Computed values

r2SCAN+rVV10 predicts that a 2D sheet of ordered Hf0.5Ti0.5SSe [Pm] (number of layers: 1) has an electron affinity χ of 5.50 eV.

HSE06@PBE gives the (010) surface plane of ordered Sn0.5Si0.5O2 [Cmmm] (12.9 Å thick layer) an electron affinity χ of 5.33 eV.

When CuInSe2 (chalcopyrite, I-42d) is measured, the electron affinity is 4.6 eV (p-type). PBE+D3(BJ) gives the (110) surface of chalcopyrite CuInSe2 [I-42d] (4.1 Å film) an electron affinity χ of 3.79 eV.

HSE06+D3(BJ)-ATM predicts that the (11-20) surface of Mg3ZnO4 [R-3m] (6.0 Å film) has an electron affinity χ of 2.80 eV.